crystal & space group & method & remark & result \\
\hline
triclinic RbBa(BF$_{4}$)F$_{2}$ & P1 & r2SCAN & - & electron effective mass 0.62 m_e \\
RbInF4·2H2O & #15 & HSE06 & - & calculated E$_{g}$ 7.15 eV \\
monoclinic MgTi$_{2}$Se$_{4}$ & C2/m & r2SCAN & - & Ti–Se nearest-neighbor distance 2.55 angstrom; Mg–Se nearest-neighbor distance 2.70 angstrom \\
tetragonal Pt$_{2}$AgGa$_{2}$ & P4/mbm & r2SCAN & - & absorptive part of the interband relative permittivity at 0.5 eV 28; absorptive part of the interband relative permittivity at 0.75 eV 25; absorptive part of the interband relative permittivity at 1 eV 22; absorptive part of the interband relative permittivity at 1.25 eV 24; absorptive part of the interband relative permittivity at 1.5 eV 22; absorptive part of the interband relative permittivity at 2 eV 18 \\
rhombohedral BaPdCuIn & R3m & r2SCAN & - & absorption cross section per unit volume of a small sphere in water from 400 to 700 nm 36 μm²/μm³; absorption cross section per unit volume of a small sphere in water from 700 to 1350 nm 6.6 μm²/μm³ \\
monoclinic Sc$_{3}$Hf$_{2}$Zr & P2$_{1}$/m & r2SCAN & - & L* 79; CIELAB a* 0.00; b* (CIELAB color) -2; colour coordinate C* (CIELAB) 2 \\
cesium neodymium indium chloride Cs2NdInCl6 & P21/c, No. 14 & r2SCAN+rVV10 & 4f levels left out & E$_{hull}$ 54 meV per atom; density 3.45 g/cm3 \\
monoclinic Ag$_{2}$Rh$_{2}$TiS$_{6}$ & C2/m & r2SCAN shifted to the HSE06 gap & - & n(589 nm) at 40° from c 3.78; b-axis refractive index at 589 nm 4.51; index of refraction at 13° to the a-axis for a wavelength of 589 nm 4.88 \\
tetragonal Ta$_{2}$VW$_{3}$ & P4/mmm & r2SCAN & - & cell volume per atom 16.0 Å^3/atom \\
Au2MnSn & P4/mmm & r2SCAN & - & first-neighbor distance r(Au–Au) 2.78 angstrom; Au–Mn nearest-neighbor distance 2.84 angstrom; Au–Sn nearest-neighbor distance 3.00 angstrom \\
Ti2AuSi2 & P4/mbm & r2SCAN & - & heat of formation -0.61 eV per atom \\
monoclinic C$_{6}$H$_{12}$CaMnO$_{12}$ & C2/c & r2SCAN+U+rVV10 & - & effective mass of holes within the layers 17 m_e; m*$_{DOS}$,h 9.8 m_e; valence band effective density of states N$_{v}$ at 300 K 7.7e+20 cm⁻³; separation of the two highest valence bands in the VBM spin channel 0.00 eV; absolute energy difference between the majority- and minority-spin VBMs 1.69 eV \\
C26H26Br2CuN6O2S2 & P-1 & r2SCAN+rVV10 shifted to the HSE06 gap & - & index of refraction at 52° to the a-axis for a wavelength of 589 nm 1.69; index of refraction at 42° to the a-axis for a wavelength of 589 nm 1.85; refractive index at 589 nm in a direction 37° from the b axis 2.01 \\
lithium barium uranium selenide Li2Ba2USe5 & C2/m, No. 12 & r2SCAN+rVV10 & - & Li–Se nearest-neighbor distance 2.44 angstrom; U–Se nearest-neighbor distance 2.78 angstrom; Ba–Se nearest-neighbor distance 3.21 angstrom \\
tetragonal MnNi$_{5}$Se & P4/mmm & r2SCAN & - & mean Bader atomic volume of manganese 10.2 Å³; mean Bader atomic volume of nickel 11.8 Å³; mean Bader atomic volume of selenium 17.3 Å³ \\
monoclinic SrZnTeO$_{5}$ & C2/c & GW (G₀W₀@r2SCAN) & - & calculated E$_{g}$^dir 4.36 eV; spectral weight of the quasiparticle peak at the VBM 0.77; spectral weight of the quasiparticle peak at the CBM 0.83; calculated E$_{g}$ (with SOC) 4.37 eV; calculated smallest same-k valence-to-conduction gap with SOC 4.37 eV \\
orthorhombic Sr$_{3}$Ga$_{4}$ & Immm & r2SCAN & - & absorptive part of the interband relative permittivity at 0.5 eV 23; absorptive part of the interband relative permittivity at 0.75 eV 24; absorptive part of the interband relative permittivity at 1 eV 16; absorptive part of the interband relative permittivity at 1.25 eV 15; absorptive part of the interband relative permittivity at 1.5 eV 18; absorptive part of the interband relative permittivity at 2 eV 14 \\
orthorhombic ordered GeSe$_{0.75}$S$_{0.25}$ & Pmn2$_{1}$ & r2SCAN shifted to the HSE06 gap & - & refractive index n (λ → ∞) 4.49; ion-clamped dielectric constant 20.1; index of refraction n for 589 nm light 5.84; Δn (long-wavelength limit) 0.887; optical birefringence at 589 nm 1.841; direct absorption edge (α = 1 μm⁻¹) 1.22 eV \\
monoclinic CsCdRuCl$_{6}$ & C2 & r2SCAN+rVV10 shifted to the HSE06 gap & - & refractive index n (λ → ∞) 1.79; ion-clamped dielectric constant 3.22; index of refraction n for 589 nm light 2.01; Δn (long-wavelength limit) 0.060; optical birefringence at 589 nm 0.341; direct absorption edge (α = 1 μm⁻¹) 2.10 eV \\
monoclinic Hf$_{2}$AuAl$_{2}$ & C2/m & r2SCAN & - & partial DOS of Hf 5d states at E$_{F}$ per eV and Hf atom 0.62; partial DOS of Au 5d states at E$_{F}$ per eV and Au atom 0.080; partial DOS of Al 3p states at E$_{F}$ per eV and Al atom 0.16 \\
tetragonal CaGaAlSe$_{4}$ & P4/nbm & r2SCAN+rVV10 & - & electron occupation of the 4s subshell per gallium atom 1.0; centre of gravity of the occupied Ga 4s states with respect to the top of the valence band -6.89 eV; electron occupation of the 4p subshell per gallium atom 1.8; electron occupation of the 3p subshell per aluminum atom 1.6; electron occupation of the 4p subshell per selenium atom 4.7; centre of gravity of the occupied Se 4p states with respect to the top of the valence band -2.02 eV \\
monoclinic Sn$_{2}$SCl$_{2}$ & P2$_{1}$/m & r2SCAN+rVV10 & - & mean Bader charge on tin atoms 1.14 e; mean Bader charge on sulfur atoms -0.97 e; mean Bader charge on chlorine atoms -0.66 e \\
orthorhombic Rb$_{2}$BeGeSe$_{4}$ & Fddd & r2SCAN+rVV10 & - & calculated E$_{g}$ 2.07 eV \\
tetragonal Hf$_{4}$GaSi & P4/mcc & r2SCAN & - & C$_{11}$ 236 GPa; C$_{12}$ 82.9 GPa; C$_{13}$ 83.6 GPa; C$_{33}$ 257 GPa; C$_{44}$ 112 GPa; C$_{66}$ 84.2 GPa \\